Calculated properties

Task: estimate the PET-MAD-S 1.6 (machine-learned potential) result for TaNb2Si6 (space group I212121) (I212121 order with 33% unlike pairs).
Answer: energy difference ΔE with respect to the C222 ordered configuration 0.014 meV atom⁻¹

Q: What does HSE06 hybrid DFT give for Ta$_2$Ni$_3$PdAu$_2$ (space group Ibam) (ordering with Ibam symmetry, 50% of pairs unlike) (remark: doubtful: it includes the strain energy of another functional's geometry)?
A: The energy difference ΔE with respect to the C222 ordered configuration is -9.151 meV atom⁻¹.

Q: What does PET-OMat-S (machine-learned potential) give for Lu$_2$Co$_3$NiSi$_4$ (space group Ibam) (ordering with Ibam symmetry, 25% of pairs unlike)?
A: The energy difference ΔE with respect to the C222 ordered configuration is -3.369 meV atom⁻¹.

Task: estimate the r2SCAN meta-GGA result for Mn$_2$Al$_3$Ga$_3$ (space group Cmm2) (remark: doubtful: it includes the strain energy of another functional's geometry).
Answer: energy difference ΔE with respect to the C222 ordered configuration 15.03 meV atom⁻¹